compound, symmetry, case, theory, result
potassium barium phosphide (K2BaP2), P63/mmc, temperature: 300, "Boltzmann equation in PET-MAD, on a structure that the potential relaxed and DFT didn't", share of the lattice thermal conductivity that is tunnelling between modes at 300 K by the Boltzmann equation in a learned potential 3 %; share of the heat-carrying phonons' scattering that is by four-phonon collisions at 300 K by the Boltzmann equation in a learned potential 7 %; free path beyond which half of the heat is carried at 300 K by the Boltzmann equation in a learned potential 37.7 nm
BiInO4, Cmmm, temperature: 300, "Boltzmann equation in PET-MAD, on a structure that the potential relaxed and DFT didn't", share of the lattice thermal conductivity that is tunnelling between modes at 300 K by the Boltzmann equation in a learned potential 1 %; share of the heat-carrying phonons' scattering that is by four-phonon collisions at 300 K by the Boltzmann equation in a learned potential 9 %; free path beyond which half of the heat is carried at 300 K by the Boltzmann equation in a learned potential 44.2 nm
sodium magnesium silver antimonide (NaMg4Ag3Sb4), P-42m, temperature: 300, "Boltzmann equation in PET-MAD, on a structure that the potential relaxed and DFT didn't", share of the lattice thermal conductivity that is tunnelling between modes at 300 K by the Boltzmann equation in a learned potential 24 %; share of the heat-carrying phonons' scattering that is by four-phonon collisions at 300 K by the Boltzmann equation in a learned potential 16 %; free path beyond which half of the heat is carried at 300 K by the Boltzmann equation in a learned potential 7.2 nm
La4O5Se, P-3m1, temperature: 300, "Boltzmann equation in PET-MAD, on a structure that the potential relaxed and DFT didn't", share of the lattice thermal conductivity that is tunnelling between modes at 300 K by the Boltzmann equation in a learned potential 12 %; share of the heat-carrying phonons' scattering that is by four-phonon collisions at 300 K by the Boltzmann equation in a learned potential 15 %; free path beyond which half of the heat is carried at 300 K by the Boltzmann equation in a learned potential 7.3 nm
ThSmN2Br, P63mc, temperature: 300, "Boltzmann equation in PET-OMat, on a structure that the potential relaxed and DFT didn't", share of the lattice thermal conductivity that is tunnelling between modes at 300 K by the Boltzmann equation in a learned potential 1 %; share of the heat-carrying phonons' scattering that is by four-phonon collisions at 300 K by the Boltzmann equation in a learned potential 15 %; free path beyond which half of the heat is carried at 300 K by the Boltzmann equation in a learned potential 30.5 nm
SrScBO4, Pnma, temperature: 300, "Boltzmann equation in PET-MAD, on a structure that the potential relaxed and DFT didn't", share of the lattice thermal conductivity that is tunnelling between modes at 300 K by the Boltzmann equation in a learned potential 6 %; share of the heat-carrying phonons' scattering that is by four-phonon collisions at 300 K by the Boltzmann equation in a learned potential 8 %; free path beyond which half of the heat is carried at 300 K by the Boltzmann equation in a learned potential 18.3 nm
calcium platinum rhodium oxide (CaPtRh2O6), C2/m, temperature: 300, "Boltzmann equation in PET-MAD, on a structure that the potential relaxed and DFT didn't", share of the lattice thermal conductivity that is tunnelling between modes at 300 K by the Boltzmann equation in a learned potential 1 %; share of the heat-carrying phonons' scattering that is by four-phonon collisions at 300 K by the Boltzmann equation in a learned potential 5 %; free path beyond which half of the heat is carried at 300 K by the Boltzmann equation in a learned potential 60.4 nm
Na2GeWN4, Pmn21, temperature: 300, "Boltzmann equation in PET-MAD, on a structure that the potential relaxed and DFT didn't", share of the lattice thermal conductivity that is tunnelling between modes at 300 K by the Boltzmann equation in a learned potential 2 %; share of the heat-carrying phonons' scattering that is by four-phonon collisions at 300 K by the Boltzmann equation in a learned potential 8 %; free path beyond which half of the heat is carried at 300 K by the Boltzmann equation in a learned potential 70.5 nm
calcium rhodium oxide (CaRh2O4), P2/m, "temperature: 300, grain: 20", "Boltzmann equation in PET-MAD, on a structure that the potential relaxed and DFT didn't", share of the lattice thermal conductivity that is tunnelling between modes at 300 K by the Boltzmann equation in a learned potential 1 %; share of the heat-carrying phonons' scattering that is by four-phonon collisions at 300 K by the Boltzmann equation in a learned potential 5 %; free path beyond which half of the heat is carried at 300 K by the Boltzmann equation in a learned potential 45.2 nm; mean lattice thermal conductivity in grains of 20 nm at 300 K by the Boltzmann equation in a learned potential 8.87 W/(m K)
lithium calcium nitride (LiCaN), Pnma, temperature: 300, "Boltzmann equation in PET-MAD, on a structure that the potential relaxed and DFT didn't", share of the lattice thermal conductivity that is tunnelling between modes at 300 K by the Boltzmann equation in a learned potential 4 %; share of the heat-carrying phonons' scattering that is by four-phonon collisions at 300 K by the Boltzmann equation in a learned potential 4 %; free path beyond which half of the heat is carried at 300 K by the Boltzmann equation in a learned potential 22.3 nm
CaB2S4, I422, temperature: 300, "Boltzmann equation in PET-MAD, on a structure that the potential relaxed and DFT didn't", share of the lattice thermal conductivity that is tunnelling between modes at 300 K by the Boltzmann equation in a learned potential 3 %; share of the heat-carrying phonons' scattering that is by four-phonon collisions at 300 K by the Boltzmann equation in a learned potential 7 %; free path beyond which half of the heat is carried at 300 K by the Boltzmann equation in a learned potential 14.3 nm
rubidium aluminum selenide (RbAlSe2), I-42d, temperature: 300, "Boltzmann equation in PET-MAD, on a structure that the potential relaxed and DFT didn't", share of the lattice thermal conductivity that is tunnelling between modes at 300 K by the Boltzmann equation in a learned potential 20 %; share of the heat-carrying phonons' scattering that is by four-phonon collisions at 300 K by the Boltzmann equation in a learned potential 16 %; free path beyond which half of the heat is carried at 300 K by the Boltzmann equation in a learned potential 2.6 nm
orthorhombic strontium uranate, -, temperature: 300, "Boltzmann equation in PET-OMat, on a structure that the potential relaxed and DFT didn't", share of the lattice thermal conductivity that is tunnelling between modes at 300 K by the Boltzmann equation in a learned potential 27 %; share of the heat-carrying phonons' scattering that is by four-phonon collisions at 300 K by the Boltzmann equation in a learned potential 14 %; free path beyond which half of the heat is carried at 300 K by the Boltzmann equation in a learned potential 2.8 nm
zinc thallium antimonide (ZnTlSb), P21/c, temperature: 300, "Boltzmann equation in PET-MAD, on a structure that the potential relaxed and DFT didn't", share of the lattice thermal conductivity that is tunnelling between modes at 300 K by the Boltzmann equation in a learned potential 15 %; share of the heat-carrying phonons' scattering that is by four-phonon collisions at 300 K by the Boltzmann equation in a learned potential 14 %; free path beyond which half of the heat is carried at 300 K by the Boltzmann equation in a learned potential 31.2 nm
Cs3AuPb4, Pmmn, temperature: 300, "Boltzmann equation in PET-MAD, on a structure that the potential relaxed and DFT didn't", share of the lattice thermal conductivity that is tunnelling between modes at 300 K by the Boltzmann equation in a learned potential 12 %; share of the heat-carrying phonons' scattering that is by four-phonon collisions at 300 K by the Boltzmann equation in a learned potential 14 %; free path beyond which half of the heat is carried at 300 K by the Boltzmann equation in a learned potential 19.0 nm
lithium niobate-type magnesium titanate, -, temperature: 300, "Boltzmann equation in PET-MAD, on a structure that the potential relaxed and DFT didn't", share of the lattice thermal conductivity that is tunnelling between modes at 300 K by the Boltzmann equation in a learned potential 5 %; share of the heat-carrying phonons' scattering that is by four-phonon collisions at 300 K by the Boltzmann equation in a learned potential 4 %; free path beyond which half of the heat is carried at 300 K by the Boltzmann equation in a learned potential 25.7 nm
strontium nickel carbide (Sr3NiC6), P63/m, temperature: 300, "Boltzmann equation in PET-OMat, on a structure that the potential relaxed and DFT didn't", share of the lattice thermal conductivity that is tunnelling between modes at 300 K by the Boltzmann equation in a learned potential 10 %; share of the heat-carrying phonons' scattering that is by four-phonon collisions at 300 K by the Boltzmann equation in a learned potential 26 %; free path beyond which half of the heat is carried at 300 K by the Boltzmann equation in a learned potential 29.8 nm
NaNbTeS, P63mc, temperature: 300, "Boltzmann equation in PET-MAD, on a structure that the potential relaxed and DFT didn't", share of the lattice thermal conductivity that is tunnelling between modes at 300 K by the Boltzmann equation in a learned potential 1 %; share of the heat-carrying phonons' scattering that is by four-phonon collisions at 300 K by the Boltzmann equation in a learned potential 5 %; free path beyond which half of the heat is carried at 300 K by the Boltzmann equation in a learned potential 35.1 nm
ordered PtSe0.25S0.75, P-42m, temperature: 300, "Boltzmann equation in PET-MAD, on a structure that the potential relaxed and DFT didn't", share of the lattice thermal conductivity that is tunnelling between modes at 300 K by the Boltzmann equation in a learned potential 0.0 %; share of the heat-carrying phonons' scattering that is by four-phonon collisions at 300 K by the Boltzmann equation in a learned potential 9 %; free path beyond which half of the heat is carried at 300 K by the Boltzmann equation in a learned potential 149.4 nm
NaTeO2F, Pnma, temperature: 300, "Boltzmann equation in PET-MAD, on a structure that the potential relaxed and DFT didn't", share of the lattice thermal conductivity that is tunnelling between modes at 300 K by the Boltzmann equation in a learned potential 28 %; share of the heat-carrying phonons' scattering that is by four-phonon collisions at 300 K by the Boltzmann equation in a learned potential 16 %; free path beyond which half of the heat is carried at 300 K by the Boltzmann equation in a learned potential 3.2 nm
strontium aluminum arsenide (SrAl2As2), P63/mmc, "temperature: 300, grain: 50", "Boltzmann equation in PET-MAD, on a structure that the potential relaxed and DFT didn't", share of the lattice thermal conductivity that is tunnelling between modes at 300 K by the Boltzmann equation in a learned potential 1 %; share of the heat-carrying phonons' scattering that is by four-phonon collisions at 300 K by the Boltzmann equation in a learned potential 8 %; free path beyond which half of the heat is carried at 300 K by the Boltzmann equation in a learned potential 46.3 nm; lattice thermal conductivity along a at 300 K by the Boltzmann equation in a learned potential 12.78 W/(m K); lattice thermal conductivity along b at 300 K by the Boltzmann equation in a learned potential 12.78 W/(m K); lattice thermal conductivity along c at 300 K by the Boltzmann equation in a learned potential 7.87 W/(m K)
KSmCu2As2, P-3m1, temperature: 300, "Boltzmann equation in PET-OMat, on a structure that the potential relaxed and DFT didn't", share of the lattice thermal conductivity that is tunnelling between modes at 300 K by the Boltzmann equation in a learned potential 2 %; share of the heat-carrying phonons' scattering that is by four-phonon collisions at 300 K by the Boltzmann equation in a learned potential 10 %; free path beyond which half of the heat is carried at 300 K by the Boltzmann equation in a learned potential 20.1 nm
RbAgLa2Te4, Cmcm, temperature: 300, "Boltzmann equation in PET-MAD, on a structure that the potential relaxed and DFT didn't", share of the lattice thermal conductivity that is tunnelling between modes at 300 K by the Boltzmann equation in a learned potential 16 %; share of the heat-carrying phonons' scattering that is by four-phonon collisions at 300 K by the Boltzmann equation in a learned potential 19 %; free path beyond which half of the heat is carried at 300 K by the Boltzmann equation in a learned potential 10.6 nm
La3BN3F3, P63/m, temperature: 300, "Boltzmann equation in PET-MAD, on a structure that the potential relaxed and DFT didn't", share of the lattice thermal conductivity that is tunnelling between modes at 300 K by the Boltzmann equation in a learned potential 7 %; share of the heat-carrying phonons' scattering that is by four-phonon collisions at 300 K by the Boltzmann equation in a learned potential 6 %; free path beyond which half of the heat is carried at 300 K by the Boltzmann equation in a learned potential 27.7 nm